First-principles data

Formula & Case & Functional & Remark & RA_doped − RA_clean [fΩ m²] & ASR (area-specific resistance) [fΩ m²] & Mean electron reflectivity [%] & Area-normalised Landauer conductance, G/A [×10¹⁵ S/m²] \\
\hline
MnP-type NiSi (011) twin boundary with Mg in place of Ni & 3.01 solute atoms/nm² & PBEsol + Landauer transport & the same calculation in r2SCAN missed its lab check on pure metals' clean boundaries; the solute changed the boundary's structure; may not be converged & 0.17 & 1.95 & 52.7 & 0.2695 \\
Sn solute at the Σ9 (114)[1-10] STGB in fcc Ir & substitutional at Ir site, 0.8 solute atoms/nm² & LAK + Landauer transport & the same calculation in r2SCAN missed its lab check on pure metals' clean boundaries; a lower structure may exist; may not be converged & -0.012 & 0.557 & 52.9 & 0.9485 \\
Zn at the (20-21)[1-210] symmetric tilt grain boundary in hcp Ru & substitutional at Ru site, 1.39 solute atoms/nm² & PBEsol + Landauer transport & the same calculation in r2SCAN missed its lab check on pure metals' clean boundaries; may not be converged & 0.088 & 0.560 & 45.6 & 0.8134 \\
molybdenum-containing Σ = 5 (001) twist boundary in face-centred cubic Rh & substitutional at Rh site, 1.38 solute atoms/nm² & PBEsol + Landauer transport & the same calculation in r2SCAN missed its lab check on pure metals' clean boundaries; may not be converged & 0.039 & 0.460 & 52.1 & 1.133 \\
F at the Σ = 17 (410)[001] symmetric tilt boundary in face-centered cubic Cu & substitutional at Cu site, 1.26 solute atoms/nm² & LAK + Landauer transport & the same calculation in r2SCAN missed its lab check on pure metals' clean boundaries; may not be converged & 0.118 & 0.251 & 22.1 & 0.8814 \\
H at the Σ5 (310)[001] symmetric tilt grain boundary of Al (fcc) & interstitially segregated, 0.99 solute atoms per square nanometre & PBEsol + Landauer transport & the same calculation in r2SCAN missed its lab check on pure metals' clean boundaries; may not be converged & 0.007 & 0.325 & 33.0 & 1.016 \\
Ag-for-Cu substitution at the (211) twin boundary in θ-CuAl$_{2}$ & 2.71 solute atoms/nm² & PBEsol + Landauer transport & the same calculation in r2SCAN missed its lab check on pure metals' clean boundaries; may include another fault beside the boundary; may not be converged & 0.029 & 0.896 & 46.9 & 0.5238 \\
Si in bcc W (at the Σ13 (431)[-111] STGB) & substitutional at W site, 3.91 solute atoms/nm² & r2SCAN + Landauer transport & this method missed its lab check on pure metals' clean boundaries; the solute changed the boundary's structure; the functionals differ widely on the added resistance; may not be converged & 0.040 & 1.52 & 55.6 & 0.3656 \\
Ni substituted for Ti at the (113) twin boundary in TiSi$_{2}$ (C54 structure) & coverage of 1.4 solute atoms per nm², with c the longest axis and a the shortest & PBEsol + Landauer transport & the same calculation in r2SCAN missed its lab check on pure metals' clean boundaries; may not be converged & 0.12 & 1.78 & 51.7 & 0.2903 \\
Zn at the Σ19 (116)[1-10] symmetric tilt grain boundary in bcc Mo & substituting for Mo, 1.63 solute atoms per nm² & r2SCAN + Landauer transport & this method missed its lab check on pure metals' clean boundaries; may not be converged & 0.016 & 0.867 & 51.7 & 0.5961 \\
substitutional Zn on Al sites at the Σ3 (111)[1-10] STGB in CsCl-structured NiAl & 7.04 solute atoms/nm² & PBEsol + Landauer transport & the same calculation in r2SCAN missed its lab check on pure metals' clean boundaries; the solute hardly binds there; the solute's site lies off the boundary plane; may not be converged & 0.187 & 0.866 & 48.4 & 0.5590 \\
substitutional Mn on the Ru site at the Σ7(321)[-111] symmetric tilt grain boundary in CsCl-type RuAl & 1.0 solute atoms/nm² & r2SCAN + Landauer transport & this method missed its lab check on pure metals' clean boundaries; what a magnetic solute adds depends strongly on the functional; may not be converged & -0.010 & 1.10 & 60.1 & 0.5447 \\
L1₂ Al$_{3}$Sc Σ3 (112)[1-10] symmetric tilt grain boundary with Ti replacing Al & 1.22 solute atoms/nm² & LAK + Landauer transport & the same calculation in r2SCAN missed its lab check on pure metals' clean boundaries; may not be converged & -0.020 & 1.75 & 49.6 & 0.2829 \\
boron substituting for Si at the Σ9 (221)[1-10] symmetric tilt grain boundary in fluorite CoSi$_{2}$ & 0.79 solute atoms/nm² & r2SCAN + Landauer transport & this method missed its lab check on pure metals' clean boundaries; may not be converged & -0.030 & 1.95 & 61.3 & 0.3140 \\